Simulation summary

crystal; case; theory; remark; nuclear quadrupole coupling constant C_Q of ⁷¹Ga [MHz]
amorphous InGaZnO4; "Ga atom (bonded to 4 O; 3.87 Å from the defect) at an O vacancy holding one H (charge +1; as H on metal; the missing O was bonded to 1 In, 2 Ga and 1 Zn; nearest metals Ga at 1.8 Å, Zn at 2.1 Å, In at 2.3 Å, Ga at 2.3 Å and Ga at 3.4 Å)"; HSE06 on r2SCAN geometries; "such values missed their lab check; a learned potential made the glass"; 28.6